Calculated properties

compound  symmetry  functional  result
C$_{17}$H$_{17}$ClN$_{2}$O$_{3}$  P-1  r2SCAN+rVV10  electron effective mass along a direction 5° from [1−11] 8.4 m_e; electron effective mass along a direction 19° from [10−1] 17 m_e
YBr2Cl  C2/m  r2SCAN+rVV10  effective electron mass at 16° to the a direction 1.1 m_e; electron effective mass along [010] 1.6 m_e; m$_{e}$* at 16° from the ab-plane normal 1.8 m_e
C$_{4}$H$_{8}$Cl$_{3}$NO  Cc  r2SCAN+rVV10  conduction-band effective mass 7° off the bc-plane normal 4.0 m_e; electron effective mass along [010] 5.6 m_e; conduction-band effective mass at 7° from the c axis 18 m_e
CdHF  Fmmm  r2SCAN+rVV10  electron effective mass along the c axis 0.087 m_e; electron effective mass along [010] 0.50 m_e; electron effective mass along [100] 0.51 m_e
PbSnO$_{4}$  Cmmm  DFT-r2SCAN  electron effective mass along the c axis 0.13 m_e; electron effective mass along [010] 0.14 m_e; electron effective mass along [100] 0.15 m_e
Ac2HfP2N6  R-3m  DFT-r2SCAN  m$_{e}$* (∥ ab) 1.0 m_e; electron effective mass along the c axis 0.42 m_e
LaY$_{2}$In$_{3}$Te$_{6}$  C2/m  r2SCAN+rVV10  electron effective mass along [100] 0.38 m_e; electron effective mass along [010] 0.55 m_e; effective electron mass along c* 2.5 m_e
KSr$_{3}$IrO$_{6}$  R-3c  DFT-r2SCAN  m$_{e}$* (∥ ab) 6.0 m_e; electron effective mass along the c axis 7.4 m_e
Rb$_{2}$ZnNp$_{3}$O$_{12}$  C2/m  DFT-r2SCAN  electron effective mass along [010] 20 m_e
RbNaPaS$_{3}$  P2$_{1}$/m  r2SCAN+rVV10  electron effective mass along [010] 8.7 m_e; electron effective mass along a direction 2° from [10−1] 14 m_e; electron effective mass along a direction 11° from [101] 20 m_e
MnIn$_{2}$TeO$_{8}$  Cmmm  r2SCAN+U  electron effective mass along the c axis 2.3 m_e; electron effective mass along [100] 9.3 m_e; electron effective mass along [010] 13 m_e
C13H14BClN4O4  P-1  r2SCAN+rVV10  electron effective mass m$_{e}$* (14° off the b-axis) 3.5 m_e; conduction-band effective mass 22° off the bc-plane normal 6.0 m_e; m$_{e}$* at 3° from the ab-plane normal 38 m_e
Ca$_{3}$AlAs$_{3}$  Pnma  DFT-r2SCAN  electron effective mass along [010] 0.16 m_e; electron effective mass along [100] 0.71 m_e; electron effective mass along the c axis 1.4 m_e
Nd$_{3}$CuGeSe$_{7}$  P6$_{3}$  r2SCAN+rVV10  m$_{e}$* (∥ ab) 0.85 m_e; electron effective mass along the c axis 0.44 m_e
Cs$_{2}$CdPdF$_{6}$  I4/mmm  DFT-r2SCAN  m$_{e}$* (∥ ab) 2.1 m_e; electron effective mass along the c axis 22 m_e
Gd2MnSbO7  Imma  r2SCAN+U  electron effective mass along [100] 1.0 m_e; electron effective mass along the c axis 1.0 m_e; electron effective mass along [010] 1.3 m_e